{"compound": "α-quartz SiO2(0001) with a surface F density of 9.7 nm⁻²", "system": "etch step (*O)SiF3 + HF(g) + HF(g) → *OH + HF(g) + SiF4(g) (HF breaking the last Si-O back bond, with a second HF as the proton's relay; once the site has reacted with 1 HF), simulation box with 1.44 nm² in-plane area", "method": "r2SCAN+rVV10", "remark": "this method missed its lab check on barriers; a higher saddle may lie on the way; a lower adsorbed state, with the proton already passed, may exist; the saddle covers only a later part of the step", "energy barrier from the adsorbed reactants to the transition state [eV]": 1.29}
{"compound": "CH3/Si(111) at 1 ML coverage (one CH3 on every topmost Si)", "system": "etch step (*Si)3Si(CH3) + HCl(g) → (*Si)2SiCl(CH3) + *SiH (HCl breaking the Si-Si back bond), simulation box with 1.15 nm² in-plane area", "method": "RPBE//r2SCAN+rVV10", "remark": "r2SCAN+rVV10 missed its lab check on barriers", "energy barrier from the adsorbed reactants to the transition state [eV]": 2.83, "ETS (relative to separated reactants) [eV]": 2.86, "reverse barrier [eV]": 0.92}